Computed values

According to r2SCAN+rVV10, an isolated slab with 3 metal-atom layers built from bulk ferroelectric Pca21 HfO2 in the (110) orientation (polar axis c, bare) (remark: not checked against measurements; it may have no barrier to the lower form; only metastable) has a fraction of the bulk polar displacement present at the slab centre, along the bulk polar direction of 84 %, an abs. IP polar displacement, cations vs. anions, film center of 0.248 Å and an out-of-plane polar displacement of cations relative to anions at the film centre (magnitude) of 0.057 Å. According to r2SCAN+rVV10, a free-standing (110) film of 8 cation layers cut from polar orthorhombic (Pca21) ZrO2 (polar axis c, with 3 HF taken up on each face per 37 Å² cell) (remark: not checked against measurements) has a fraction of the bulk polar displacement present at the slab centre, along the bulk polar direction of 92 %, an abs. IP polar displacement, cations vs. anions, film center of 0.267 Å and an out-of-plane polar displacement of cations relative to anions at the film centre (magnitude) of 0.000 Å.